Computed values

tBuNHNH2 adsorbed on hydroxylated α-Al2O3(0001), with 15.3 bridging OH per nm², not dissociated, surface concentration 0.73E14 cm-2 by HSE06-D3//r²SCAN+rVV10 (remark: not checked against measurements) -> E_slab+ads − E_slab − E_ads,free -0.93 eV
gas-phase dissociation NbCl5(PH3)⁺ (in loosely held pieces) → NbCl5⁺ + PH3 by ωB97M-V//ωB97X-D3(BJ) (remark: not checked against measurements; DFT may falsely share the charge between the ion's pieces) -> dissociation energy (T = 0 K) 1.44 eV
Ga(NMe2)3 adsorbed on hydroxylated wurtzite ZnO(10-10), with 3.0 terminal OH, 3.0 bridging OH and 3.0 H2O per nm², coverage 0.75 per nm², intact by rev-vdW-DF2//r²SCAN+rVV10 (remark: not checked against measurements; counts from the monomer, though the vapour can be largely dimers; at best metastable, as a reacted form is lower in r2SCAN+rVV10; a bond of the surface opens) -> E_slab+ads − E_slab − E_ads,free -1.40 eV
gas-phase protolysis Mo(CH2CHCH2)Cp(CO)2 + HI → Mo(CH2CHCH2)I(CO)2 + CpH by PW6B95-D3(BJ)//ωB97X-D3(BJ) (remark: the same calculation in ωB97M-V missed its lab check on transition metals' reaction enthalpies) -> 298 K reaction enthalpy 102.7 kJ mol⁻¹
aqueous [Mg(NH3)(H2O)5]²⁺, octahedral, singlet by B3LYP-D4/C-PCM with no outer waters -> O–H bond length for the most positively charged H 0.970 Å, zero-point energy (ZPE) 417.0 kJ mol⁻¹, co-ordination number of the magnesium centre 6
underdense amorphous InGaZnO4 of density 5.53 g/cm³, O atom (bonded to 1 In and 2 Ga; 3.46 Å from the defect) at an O vacancy holding one H (charge -1; as H on metal; the missing O was bonded to 4 In; nearest metals In at 1.9 Å, In at 2.0 Å, In at 2.5 Å, In at 2.7 Å and Ga at 3.6 Å) by LAK on r²SCAN geometries (remark: such values missed their lab check; a learned potential made the glass; metals trap two of the electrons, and in HSE06 such forms are almost never as stable as charge +1; includes a lasting rearrangement of the glass) -> ¹⁷O quadrupolar coupling constant C_Q 5.38 MHz
silicon solute at the Σ5 (310)[001] coincidence-site-lattice symmetric tilt boundary in bcc molybdenum, solute on the most highly compressed Mo site, 0.78 nm² of boundary per solute atom by r²SCAN (remark: this method missed its lab check) -> E_seg relative to a substitutional site in bulk Mo (negative if bound) 0.04 eV
the gas-phase reaction Ni(dmap)2 → NiH(dmap) + CH3N(CH3)CH2C(CH3)O, dmap: 1-dimethylamino-2-propoxide by ωB97M-V (remark: spin-contaminated; a ground state's spin is unsure) -> size of the transition state's single imaginary frequency 358 cm⁻¹, dTS(C-H), breaking bond 1.451 Å, dTS(Ni-O), breaking bond 2.483 Å, length of the forming Ni-H bond in the transition state 1.605 Å
an O vacancy near the interface of amorphous HfO2 on amorphous In3GaZn2O8, 1.2 Å into the amorphous HfO2 from interface 2, at a site bonded to 3 Hf by TASK (remark: one site in one model; shallow levels aren't counted; the defect moves or rebonds away from this site; a lower structure may be missing) -> thermodynamically stable charge state for all Fermi levels in the gap of amorphous In3GaZn2O8 2 e
elemental silicon, substitutional niobium atom, charge -1, spin 1, about Td symmetry, nucleus: Nb with 4 Si at 2.50 Å, part of the defect and with the most spin by DD-PBE0 on HSE06 geometries -> integrated spin magnetization in the atom's Voronoi volume 1.301 electrons
gas-phase reaction Hf(NMe2)3(iPr-amd) → Hf(NMe2)3 + iPr-amd, iPr-amd: N,N'-diisopropylacetamidinato by PBE0-D3(BJ) -> shortest Hf-N distance to the leaving group in the reactant geometry 2.206 Å, r_max(Hf–N), leaving ligand, reactant 2.306 Å, total Wiberg-Mayer bond order to the dissociating ligand 0.96, q_Bader(LG), reactant (LG = leaving group) -0.67 e, vertical electronic dissociation energy (unrelaxed fragments) 540 kJ mol⁻¹
bare TiN(100) surface, reaction Hf(MeCp)2Me(OMe) → Hf(MeCp)2Me* + OMe* (Hf(MeCp)2Me(OMe) = methoxo(methyl)bis(methylcyclopentadienyl)hafnium), in-plane cell area 1.16 nm² by rev-vdW-DF2//r²SCAN+rVV10 (remark: not checked against measurements) -> energy change from isolated reactants to adsorbed products, surface annealed -0.92 eV
gallium(III) antimonide, gallium-site molybdenum, μi = μi(pure element) for every species by HSE06 (remark: an unsure finite-size correction; a hybrid suits this metal reservoir poorly; not checked against measurements) -> defect formation enthalpy with the Fermi energy at midgap 2.95 eV, preferred defect charge q with the electron chemical potential at mid-gap 0.00 e, formation energy (charge +1, Fermi level at VBM) 2.70 eV, formation energy (charge 0, Fermi level at VBM) 2.95 eV, formation energy (charge -1, Fermi level at VBM) 3.64 eV
4H-carborundum, complex of carbon-site fluorine and silicon-site boron, 4H polytype, charge 0, on the C site with 4 Si at 1.89 Å and the Si site with 4 C at 1.89 to 1.90 Å, atom: Si with 1 F at 1.64 Å and 3 C at 1.83 to 1.85 Å, 1.6 Å from the defect by PBEsol ΔSCF on r²SCAN geometries (remark: such values missed their lab check; the frozen core may make Si's shifts 10 to 20% too large) -> Si 2p binding energy shift with respect to the corresponding site in the pristine bulk 0.70 eV, ΔEB(Si 2p) relative to the perfect-crystal Si site average 0.68 eV
F/NiSi(010) (coverage 3.5 atoms nm⁻², clean starting surface, Pnma cell with b shortest), reaction F(g) → F(surface), 1.13 nm² slab cell by RPBE//r²SCAN+rVV10 (remark: not checked against measurements; the starting surface has a lower form) -> mean ΔE_rxn from zero up to this coverage -5.09 eV
the gas-phase ion-pair formation e⁻ + WF4 → WF3⁺ + F⁻ + e⁻ by CCSD(T)//ωB97X-D3(BJ) (remark: not checked against measurements; a ground state's spin is unsure) -> minimum energy thermochemically required for the reaction at 0 K 10.62 eV
RuCp2 adsorbed on β-Si3N4(0001) with 6.0 NH2 and 6.0 NH per nm², not dissociated, surface concentration 0.67E14 cm-2 by rev-vdW-DF2//r²SCAN+rVV10 (remark: not checked against measurements) -> E_slab+ads − E_slab − E_ads,free -0.47 eV
CuAl [C2/m, No. 12], random vacancies on the Cu sublattice, concentration 12% on the copper sublattice, 6.0 per 100 sites overall, frozen ions, orientationally averaged by LDA + Kubo-Greenwood on PBEsol geometries (remark: not checked against measurements; over 15% unsure, as the sampled cells differ) -> residual electrical resistivity 13.6 uOhm cm, ρ_res/c (c = defect concentration) 2.3 μΩ cm per % of sites
Zn in place of one Pd atom 3.9 Å below the Pd(100) surface by rev-vdW-DF2 (remark: this method missed its lab check on pure metals) -> substitution energy of Zn for Pd relative to bulk Zn and bulk Pd -1.47 eV
2×1-reconstructed clean Ge(001) surface at −1.5% biaxial in-plane strain, reaction Si2H6(g) → SiH3* + SiH3* (dissociative adsorption; the two halves go to the two atoms of one dimer) at whichever two nearby dimer atoms give the lowest path (bare Ge and bare Ge), in-plane supercell area 2.48 nm² by transition-state theory on HSE06-D3(BJ)//r²SCAN+rVV10 (remark: r2SCAN+rVV10 missed its lab check on barriers) -> log₁₀ of the rate of crossing the barrier from the gas, per free site, in s⁻¹, at p = 1 Torr and T = 300 °C -1.0, log₁₀ of the rate of crossing the barrier from the gas, per free site, in s⁻¹, at p = 1 Torr and T = 400 °C -0.6, log₁₀ of the rate of crossing the barrier from the gas, per free site, in s⁻¹, at p = 1 Torr and T = 500 °C -0.2, log10 of the surface reaction rate constant in s⁻¹, starting from the adsorbed state, at 300 °C 3.6, log10 of the surface reaction rate constant in s⁻¹, starting from the adsorbed state, at 400 °C 4.9, log10 of the surface reaction rate constant in s⁻¹, starting from the adsorbed state, at 500 °C 5.9
m-ZrO2(-111) hydroxylated with 4.5 bridging OH nm⁻², reaction Hf(OtBu)4 → Hf(OtBu)3* + OtBu* (Hf(OtBu)4 = tetrakis(tert-butoxo)hafnium), supercell area 1.33 nm², p_gas = 10 Pa by transition-state theory on optB88-vdW//r²SCAN+rVV10 (remark: r2SCAN+rVV10 missed its lab check on sticking probabilities; a lower path may exist; crowded by its periodic images; includes a rearrangement of the surface; the product can fall back, so it assumes a further step that takes 1 s; the saddle may be that of another motion; with estimated vibrations) -> log₁₀ of the net reaction rate per surface site (s⁻¹) at 150 °C, side reactions ignored -6.0, log₁₀ of the net reaction rate per surface site (s⁻¹) at 250 °C, side reactions ignored -4.7, log₁₀ of the net reaction rate per surface site (s⁻¹) at 350 °C, side reactions ignored -4.2, log₁₀ of the net reaction rate per surface site (s⁻¹) at 450 °C, side reactions ignored -6.1
pristine m-HfO2(-111) surface, band of the C-H stretch of CH3 bonded to N (the highest in wavenumber of 3 such; one mode per cell) at the reacting site after the step SiMe3(NMe2) → SiMe3* + NMe2*, 1.3 nm² per periodic cell by PBEsol (remark: not checked against measurements; the product may have lower forms; rough, from few k-points) -> infrared intensity per cell, sum of the two in-plane polarizations 1.6 km/mol
methyl-terminated OSG (SiCOH) with Me/Si ≈ 0.33 (Si30C10O55H30 cell), reaction Si-CH3 + H2O → Si-OH + CH4 of one molecule with one Si-CH3 bond, at one 1.83 Å bond picked as typical, with the attacked Si bonded to O at 1.61, O at 1.63, O at 1.65 and C at 1.83 Å, and the leaving C to 3 H and 1 Si at angles of 110°, 111° and 112° to the bond by PBE0-D3(BJ) on r²SCAN+rVV10 geometries (remark: not checked against measurements; the glass is a bond-switching model) -> reactant complex energy with respect to the isolated molecule and the empty glass -0.42 eV
wurtzite Al0.67Sc0.33N co-doped with Mg (4.17% of cation sites) and Hf (4.17% of cation sites), zero pressure, one Al28Sc16Hf2Mg2N48 SQS, single-domain state by r²SCAN (remark: the same calculation in r2SCAN+rVV10 missed its lab check) -> piezoelectric modulus d33 26.4 pm/V, piezoelectric modulus d31 -9.5 pm/V, piezoelectric modulus d15 -2.2 pm/V, effective d33,f of a film clamped by its substrate, along c 13.45 pm/V